Computed values

| Crystal | Symmetry | System | Method | Remark | Result |
|---|---|---|---|---|---|
| Ta(CH3)Cl2_ads → Ta(CH3)Cl_ads + Cl_ads on silicon-terminated TaSi2(10-12) | - | - | harmonic transition-state theory on rev-vdW-DF2 | this method missed its lab check on barriers; the surface itself rearranges | log10 of the forward rate constant in s⁻¹ (200 °C) 8.1; log10 of the forward rate constant in s⁻¹ (300 °C) 9.0; log10 of the forward rate constant in s⁻¹ (400 °C) 9.6 |
| unfunctionalized TiN(100) | - | ordered monolayer of the amine C8H19N (R-NH2 → RNH2*, R = octyl), 3.74 molecules per nm², 1 per cell | optB88-vdW on rev-vdW-DF2 geometries | this kind of calculation missed its lab check; such changes were mostly too negative; noisy by about 0.05 eV | change in work function on coating -1.58 eV |
| N on O's site in amorphous In2O3 | - | at an O site originally bonded to In at 2.06 Å, In at 2.08 Å, In at 2.19 Å, In at 2.24 Å | HISS | a learned potential made the glass; not checked against measurements, and a related check on crystals missed; a single hole may be bound too weakly; one site in one model | transition level below conduction band (+1/0) 0.78 eV; transition level below conduction band (0/-1) 1.14 eV; transition level above valence band (+1/0) 2.25 eV; transition level above valence band (0/-1) 1.90 eV |
| the gas-phase dissociative ionization e⁻ + AgCl(CO) → AgCl⁺ + CO + 2 e⁻ | - | - | ωB97M-V//ωB97X-D3(BJ) | not checked against measurements | thermochemical threshold energy at 0 K 10.82 eV |
| diamond-cubic germanium | - | Co interstitial, in its lowest form at each charge | hybrid DFT (HSE06) | - | relaxation volume (charge +1, Fermi level at the valence band top) 8.1 Å³; relaxation volume (charge +1, Fermi level at the conduction band bottom) 16.2 Å³; slope of the formation energy with tensile biaxial strain in the (001) plane (charge +1, Fermi level at the valence band top) -48 meV/%; slope of the formation energy with tensile strain under uniaxial stress along [110] (charge +1, Fermi level at the valence band top) -23 meV/% |
| γ-CuTi-type AgZr | - | r2SCAN structure | DFT (PBEsol) | - | ballistic conductance per area (across the (001) plane) 0.490 ×10¹⁵ S/m²; ballistic conductance per area (across the (100) plane) 0.616 ×10¹⁵ S/m²; ballistic conductance per area (across the (110) plane) 0.586 ×10¹⁵ S/m²; ballistic conductance per area (across the (101) plane) 0.595 ×10¹⁵ S/m²; ballistic conductance per area (across the (111) plane) 0.588 ×10¹⁵ S/m² |
| bare TiN(100) against amorphous Al2O3 terminated by 7.2 OH per nm² | - | initial uptake of tetrakis(dimethylamido)molybdenum after the inhibitor bis(dimethylamino)dimethylsilane (100 Pa; a full layer wherever it stays), precursor at 10 Pa | transition-state theory on optB88-vdW//r2SCAN+rVV10 (no better than guessing on published processes) | r2SCAN+rVV10 missed its lab check on sticking probabilities; first steps on ideal surfaces, not a film's selectivity; one patch of a glass that a learned potential made; the slab has a lower form; this approach missed its lab check on selectivity; uptake on TiN(100) is rough | log10 of the uptake rate on TiN(100) over that on Al2O3 (150 °C) -7.3 |
| 4H-silicon carbide | P63mc, No. 186 | Sn at the C position, 4H polytype, hexagonal (h) C site, charge +2, no free-carrier scattering, 1e20 defects/cm³ | PBEsol (partly with r2SCAN force constants) + T-matrix and Boltzmann transport | the same calculation in r2SCAN missed its lab check on dopants that give free carriers; rough, as its electronic state depends on the k-points; the force constants are rough; sensitive to a small gap between the defect's levels | mean phonon-defect scattering rate from the mass change alone (2 THz) 1.6 ns⁻¹; mean phonon-defect scattering rate from the mass change alone (3 THz) 13 ns⁻¹; mean phonon-defect scattering rate from the mass change alone (4 THz) 110 ns⁻¹; mean phonon-defect scattering rate from the mass change alone (6 THz) 220 ns⁻¹; mean phonon-defect scattering rate from the mass change alone (8 THz) 70 ns⁻¹; mean phonon-defect scattering rate from the mass change alone (12 THz) 83 ns⁻¹ |
| bare C54 TiSi2(001) surface | - | MoCl5 adsorbed on a full inhibitor layer of pyridine (bound by pyridine → C5H4N* + H*; 3.8 per nm²), less one molecule per cell,, 1.57 nm² cell | optB88-vdW//r2SCAN+rVV10 | not checked against measurements; includes a rearrangement of the surface; the slab has a lower form | molecular adsorption energy (negative if bound) -4.12 eV |
| O interstitial in amorphous In-Ga-Zn-O (In:Ga:Zn = 2:3:1) | - | at a site where it rests at charge 0 as a peroxide ion, with O bonded to Ga at 1.94 Å, In at 2.25 Å, Ga at 2.29 Å, and O bonded to In at 2.21 Å, In at 2.35 Å, Fermi level at the conduction band minimum, against ½O2 | HSE06 (relaxed in HSE06) | a learned potential made the glass; not checked against measurements, and a related check on crystals missed; one site in one model | formation energy (charge -2) -0.99 eV |
| one Cr atom on free-standing graphene with a four-atom hole (one C and its three neighbours) whose 6 rim atoms each carry one H | - | where it lands | r2SCAN+rVV10 | - | Bader charge of Cr 0.97 e; Hirshfeld moment of Cr 4.06 μB; net spin moment 4 μB; shortest Cr-C distance 2.05 Å |
| a-HfO2 with OH coverage of 6.7 nm⁻² | - | surface Hf atom (bonded to 6 O, and to Cl of the adsorbate; 3.3 Å below the adsorbate-free surface's top heavy atom) beside intact adsorbed SiMe3Cl, coverage 0.84 per nm² | r2SCAN ΔSCF on r2SCAN+rVV10 geometries | its lab check passed, but had no case like this; one small patch, and a learned potential made the glass; less sure for a transition metal in a compound | core-level Hf 4f7/2 binding-energy shift (relative to the substrate's own line) 0.27 eV; initial-state part of the Hf 4f7/2 shift (relative to the substrate's own line) 0.21 eV; final-state (screening) part of the Hf 4f7/2 shift (relative to the substrate's own line) 0.06 eV |
| amorphous Ga2O3 (a-Ga2O3) | - | O atom (bonded to 3 Ga; 2.91 Å from the defect) at an O vacancy holding one H (charge -1; as H on metal; the missing O was bonded to 3 Ga; nearest metals Ga at 1.7 Å, Ga at 1.9 Å, Ga at 2.3 Å, Ga at 3.4 Å and Ga at 3.6 Å) | DFT (r2SCAN) | not checked against measurements; a learned potential made the glass; metals trap two of the electrons, and in HSE06 such forms are almost never as stable as charge +1; without the cell's charged background, about 0.2 eV higher per unit of positive charge; with the core hole its sign may differ | initial-state O 1s binding-energy shift (relative to its element's mean in the defect-free film) -0.51 eV; initial-state O 1s binding-energy shift (relative to the same atom without the defect) 0.08 eV |
| pair of neutral O and Na atoms in vacuum | - | lowest electronic state found, the interaction energy over the bare nuclei's repulsion | scalar-relativistic r2SCAN | not checked against measurements | screening function (0.07 Å apart) 0.630; screening function (0.1 Å apart) 0.534; screening function (0.125 Å apart) 0.468; screening function (0.15 Å apart) 0.414; screening function (0.2 Å apart) 0.334; screening function (0.25 Å apart) 0.274 |
| aqueous oxidation of the Si-H bond of Si(OH)-H on an edge of a ten-atom cage cut from silicon and capped with H, as on a (100) face (a cluster model of silicon) by H2O2 | - | 3 further explicit waters, etchant at 1 mol/L, multistep oxidation | ωB97M-V/SMD//B3LYP-D4 | this method missed its lab check | Gibbs energy of the reactant complex relative to the separated reactants (25 °C) 22.9 kJ/mol; Gibbs energy of the intermediate relative to the separated reactants (adduct, 25 °C) 74.1 kJ/mol; Gibbs energy of the second transition state relative to the separated reactants (H-O forms, Si-H breaks, O-O breaks and H transfer, 25 °C) 121.1 kJ/mol; Gibbs energy of the product complex relative to the separated reactants (25 °C) -420.4 kJ/mol |
| dissociative attachment process e + InF2Cl → F⁻ + InFCl in the gas phase | - | - | B2GP-PLYP-D3(BJ)//ωB97X-D3(BJ) | not checked against measurements | thermochemical threshold energy at 0 K 1.01 eV |
| wurtzite zinc(II) oxide | P63mc, No. 186 | As at the Zn position, charge +2, spin 1/2, about C3v symmetry, nucleus: Zn with 4 O at 1.93 to 2.09 Å, 3.33 Å from the atom with the most spin, mean of 6 alike | r2SCAN on HSE06 geometries | this charge is never the stable one; the isotropic part lacks core polarization | isotropic ⁶⁷Zn hyperfine coupling a 6.96 MHz; axial ⁶⁷Zn hyperfine coupling b (A∥ = a + 2b) 0.67 MHz |
| one Ni atom on free-standing monolayer 1H-WS2 with two neighbouring empty S columns | - | where it lands | r2SCAN+rVV10 | this method missed its lab check | distance from the sheet's mid-plane 1.76 Å |
| an SnS-type monolayer of GeS | - | at +2% strain along the armchair axis with the other axis held, relaxed from a polar start | DFT (LDA) | not checked against measurements | valence band maximum relative to the vacuum above -4.816 eV; conduction band minimum relative to the vacuum above -3.567 eV |
| Cu2O(100) model of the Cu native oxide, with 5.6 bridging OH sites per nm² | - | reaction O-H* + WCl5 → O-WCl4* + HCl, 1.43 nm² cell, gas at 10 Pa | transition-state theory on rev-vdW-DF2//r2SCAN+rVV10 | this method missed its lab check on sticking probabilities; a lower, reacted state exists; with estimated vibrations | log10 of the reverse rate constant in s⁻¹ (250 °C) 7.6; log10 of the reaction probability per collision (250 °C) 0.0 |
| amorphous 1:3:6 indium-gallium-zinc oxide | - | O atom (of a hydroxyl; neighbours Ga at 1.99 Å (which has 4 O), Zn at 2.03 Å (4 O), Zn at 2.15 Å (4 O); H at 0.969 Å; 0.97 Å from the defect) at interstitial H (charge +1; as a hydroxyl; nearest metals Ga at 2.4 Å, Zn at 2.4 Å, Zn at 2.6 Å, Ga at 3.2 Å and Zn at 3.4 Å), 1 eV broadening, energy scale calibrated to ZnO's measured peak | r2SCAN with half a core hole | not checked against measurements; a learned potential made the glass | peak cross-section of the O K-edge absorption (1st of 2 peaks) 1.36 Mb; peak cross-section of the O K-edge absorption (2nd of 2 peaks) 0.66 Mb |
| gas-phase reaction NbF3 → NbF2 + F | - | - | PBE0-D3(BJ) | not checked against measurements; a ground state's spin is unsure | bond dissociation enthalpy at 298 K 541.0 kJ/mol; reaction entropy at 298 K and 1 bar 119 J/(mol K) |
| SiH3CH3_ads → SiH2CH3_ads + H_ads on silicon-terminated NbSi2(10-12) | - | - | r2SCAN+rVV10//rev-vdW-DF2 | the same calculation in rev-vdW-DF2 missed its lab check | activation barrier from the adsorbed reactant 0.03 eV; energy of the transition state relative to the gas-phase reactant -0.88 eV |
| one Zn atom on free-standing nanoporous graphene with a F-terminated one-ring pore (6 C atoms removed, 6 rim atoms each bonded to one F) | - | - | HSE06+rVV10 on r2SCAN+rVV10 geometries | the same calculation in r2SCAN+rVV10 missed its lab check | energy relative to the free atom (at the transition state for passing through) 3.32 eV; energy relative to an adatom on the pristine sheet (at the transition state for passing through) 3.47 eV |
| breakup of the loosely bound anionic complex CHFClI⁻ into free I⁻ and neutral CHFCl in vacuum | - | - | ωB97M-V//ωB97X-D3(BJ) | not checked against measurements | dissociation energy at 0 K 0.41 eV |
| reaction AlH(acac)* → Al(acac)* + H* on Mo(110) | - | acac: acetylacetonate | rev-vdW-DF2 | this method puts whole depositions too far uphill | reaction energy (each species adsorbed separately) -0.30 eV |
| interstitially incorporated Al in amorphous MgSiO3 | - | charge +3, mean over cells' lowest sites | DFT (r2SCAN) | this method missed its lab check; a learned potential made the glass | distance from Al to its nearest atom 1.76 Å |
| gas-phase dissociative electron attachment e⁻ + SiPh(OMe)3 → Si(OMe)3⁻ + Ph | - | - | r2SCAN-D4//ωB97X-D3(BJ) | not checked against measurements | thermochemical threshold energy at 0 K 2.99 eV |
| amorphous hydrogenated silicon carbide (a-SiC:H) containing 42 at.% hydrogen (Si40C44H60 model) | - | reaction Si-H + H2O → Si-OH + H2 of one molecule with one Si-H bond, at one 1.48 Å bond picked as typical, with the attacked Si bonded to H at 1.48, C at 1.87, C at 1.89 and C at 1.90 Å, and the leaving H to 1 Si | PBE0-D3(BJ) on r2SCAN+rVV10 geometries | barely checked against measurements; the glass is a bond-switching model; other bonds change too; probably about 0.2 eV too low, to judge by coupled cluster on molecules | transition-state energy (relative to the free gas and the empty glass) 2.40 eV; activation barrier (from the molecule's lowest state beside the bond) 2.70 eV |
| dissociation of adsorbed CHCN into adsorbed CH and CN on the Si-terminated NiSi2(111) surface | - | - | rev-vdW-DF2 | not checked against measurements | reaction energy (each species adsorbed separately) 0.86 eV |
| gas-phase dissociation GaCl2(OPh)⁺ → GaCl(OPh)⁺ (rearranged) + Cl | - | - | ωB97M-V//ωB97X-D3(BJ) | not checked against measurements | dissociation energy at 0 K 3.37 eV |
| substitutional defect Te_Se in an unsupported GaSe sheet one monolayer thick | - | - | r2SCAN+rVV10 | the carrier is lower when delocalised; such values missed their lab check | transition level above valence band (0/-1) 3.01 eV; transition level below conduction band (0/-1) -0.42 eV; transition level relative to the vacuum level (0/-1) -3.07 eV |